| Formula | Symmetry | Case | Theory | Theoretical minimum vertical band gap [eV] | experiment |
|---|---|---|---|---|---|
| Cu3TeS3Cl | #160 | +2% (0001) biaxial strain | B3PW91 | 1.876 | - |
| anatase TiO2 | #141 | -3% (110) biaxial strain | GW (G0W0 from PBE) | 3.801 | unstrained TiO2 (anatase, I41/amd): smallest direct gap = 3.5 eV |
| LiBiHf2O6 | #146 | - | HSE06@PBE | 4.372 | - |
| PbPS3 | - | sheet, +1% biaxial strain in its plane | LAK | 2.651 | - |
| LaAlTa2S8 | Cm | - | RPBE | 1.020 | - |
| CdZn5S3Se3 | #156 | [1-100]–[11-20] shear strain: +1.5% | GGA-PBE | 1.093 | - |
| GeO | #129 | at 0.5 gigapascals | HSEsol | 2.622 | - |
| InGaAlAs3 | #156 | -4.5% (0001) biaxial strain, out-of-plane dimension fixed | B3LYP | 1.263 | - |